Computed values

1. SrSbF5 (space group Pbcm): r²SCAN strongest infrared line 301 cm-1, strongest infrared line's intensity 319 km/mol, total infrared intensity 1971 km/mol, highest polar longitudinal frequency 553 cm-1
2. PdLaF6 (space group P-1): r2SCAN and HSE06 strongest infrared line 507 cm-1, strongest infrared line's intensity 594 km/mol, total infrared intensity 2436 km/mol, highest polar longitudinal frequency 607 cm-1
3. dicalcium silicide (space group Fm-3m): r²SCAN strongest infrared line 227 cm-1, strongest infrared line's intensity 1789 km/mol, total infrared intensity 1789 km/mol, highest polar longitudinal frequency 292 cm-1
4. Mn3O5B (space group Pbam): r2SCAN+U and HSE06 strongest infrared line 1201 cm-1, strongest infrared line's intensity 1471 km/mol, total infrared intensity 7096 km/mol, highest polar longitudinal frequency 1312 cm-1
5. BiLaBa2O6 (space group C2/m): r²SCAN strongest infrared line 504 cm-1, strongest infrared line's intensity 1229 km/mol, total infrared intensity 8511 km/mol, highest polar longitudinal frequency 618 cm-1
6. δ′-strontium metasilicate: r²SCAN strongest infrared line 897 cm-1, strongest infrared line's intensity 524 km/mol, total infrared intensity 3183 km/mol, highest polar longitudinal frequency 1096 cm-1
7. ytterbium stannate pyrochlore: r2SCAN and HSE06 strongest infrared line 350 cm-1, strongest infrared line's intensity 3819 km/mol, total infrared intensity 7650 km/mol, highest polar longitudinal frequency 705 cm-1
8. TiO7I2 (space group Cmc21): r2SCAN+rVV10 and r2SCAN strongest infrared line 532 cm-1, strongest infrared line's intensity 2910 km/mol, total infrared intensity 12460 km/mol, highest polar longitudinal frequency 883 cm-1